Calculated properties

crystal & space group & case & method & remark & result \\
\hline
monoclinic InGaZnO$_4$ & P2/m & Al-vacancy pair (Al$_{Ga}$–V$_{Ga}$), Ga and Zn ordered in rows, charge -3, atom: Ga with 5 O at 1.87 to 2.02 Å, 3.0 Å from the defect & r2SCAN & - & ground-state partial charge on gallium from Bader analysis 1.92 e; Ga Bader charge variation ΔQ with respect to the perfect lattice -0.01 e \\
GaN(0001) with three OH and one H$_2$O per four outermost Ga atoms, one on each & - & surface Ga atom (bonded to O and 3 N; 1.8 Å below the surface's top heavy atom; one of 12 alike) & r²SCAN on r²SCAN+rVV10 geometries & the slab has an unscreened polarization field; the surface is metastable, as it has a lower form & initial-state Bader charge of Ga (no core hole) 1.69 e; Ga Bader charge (core-hole state, incl. hole charge) 2.03 e; peak-to-peak variation of the initial-state gallium 2p3/2 shift among like atoms 0.61 eV \\
β-Ga2O3 & C2/m & Cd on Ga's site, charge -1, on the Ga site with 6 O at 1.94 to 2.07 Å, atom: Ga with 6 O at 1.90 to 2.08 Å, 3.1 Å from the defect & r2SCAN & - & ground-state partial charge on gallium from Bader analysis 2.00 e; Ga Bader charge variation ΔQ with respect to the perfect lattice 0.00 e \\